Computed values

Task: estimate the ωB97X-D3(BJ) result for the gas-phase reaction Hf(CH3O)(MeCp)2(CH3) + cyclo[NHSiH2NHSiH2] → Hf(NHSiH2NHSiH2(cyclo[C(CH3)CHCHCHCH]))(CH3O)(MeCp)(CH3) (second reactant: a molecular model of a silazane ring of two Si; surface modeled: silicon nitride) (remark: the new group bends back onto the metal, which a surface may not allow).
Answer: product Hf-C distance for the bond that was broken 5.24 Å, Mayer bond order of the broken Hf-C bond in the product 0.00, new Hf–N bond length in the product 2.11 Å, MBO(Hf–N) for the new bond in the product 0.89, new Si–C bond length in the product 1.93 Å and MBO(Si–C) for the new bond in the product 0.83

Task: estimate the ωB97X-D3(BJ) result for the gas-phase reaction Hf(N(CH3)2)3Cp + cyclo[CH2SiH2CH2SiH2] → Hf(CH2SiH2CH2SiH2(cyclo[CHCHCHCHCH]))(N(CH3)2)3 (second reactant: a molecular model of a carbosilane ring of two Si; surface modeled: a low-k organosilicate).
Answer: reacting Hf-C bond length in reactant 1 2.51 Å, first-reactant Mayer bond order for the Hf–C bond that undergoes reaction 1.60, Hirshfeld charge q_Hf in reactant 1 0.63 e, length of the reacting Si–C bond in the second reactant 1.89 Å, second-reactant Mayer bond order for the Si–C bond that undergoes reaction 1.03 and Hirshfeld partial charge on Si at the reaction site of the second reactant 0.34 e

Task: estimate the ωB97X-D3(BJ) result for the gas-phase reaction Hf(CH3)2Cp2 + SiCl(OSiH3)3 → Hf(CH3)2CpCl + Si(OSiH3)3(cyclo[CHCHCHCHCH]) (second reactant: a molecular model of a chloride; surface modeled: silica).
Answer: reacting Hf-C bond length in reactant 1 2.50 Å, first-reactant Mayer bond order for the Hf–C bond that undergoes reaction 1.67, Hirshfeld charge q_Hf in reactant 1 0.53 e, length of the reacting Si–Cl bond in the second reactant 2.06 Å, second-reactant Mayer bond order for the Si–Cl bond that undergoes reaction 1.12 and Hirshfeld partial charge on Si at the reaction site of the second reactant 0.57 e